Simulation summary

According to HSE06, a hydrogen interstitial defect in low quartz (O$_{2}$Si) (charge 0, spin 1/2, about C2 symmetry, nucleus: O with 2 Si at 1.61 Å, 2.36 Å from the atom with the most spin, mean of 2 alike) (remark: this charge is never the stable one) has an isotropic ¹⁷O hyperfine coupling a of -15.4 MHz, an axial ¹⁷O hyperfine coupling b (A∥ = a + 2b) of -4.27 MHz, a quadrupole coupling eQVzz/h of ¹⁷O of -5.45 MHz, a field-gradient asymmetry η of 0.18, a net spin on the atom (in its Voronoi cell) of 0.023 electrons and a net s spin on the atom (in its PAW sphere) of 0.002 electrons.
At the r²SCAN level, an O atom (bonded to 1 In, 1 Ga and 2 Zn; to 2 In, 1 Ga and 1 Zn without the defect; 3.90 Å from the defect) at an O vacancy holding two H (charge +2; as one H on metal and a hydroxyl; the missing O was bonded to 3 In; nearest metals In at 2.0 Å, In at 2.1 Å, In at 2.3 Å, Zn at 3.1 Å and In at 3.2 Å) in amorphous InGaZnO4 (remark: not checked against measurements; a learned potential made the glass; without the cell's charged background, about 0.2 eV higher per unit of positive charge; with the core hole its sign may differ) shows an initial-state O 1s binding-energy shift (relative to its element's mean in the defect-free film) of 0.04 eV and an initial-state O 1s binding-energy shift (relative to the same atom without the defect) of 0.00 eV.